| crystal | space group | method | remark | formation energy from the elements [eV per atom] |
|---|---|---|---|---|
| Na2PtS2 (sodium platinum sulfide) | Immm, orthorhombic | HSE | doubtful: it includes the strain energy of another functional's geometry | -1.0 |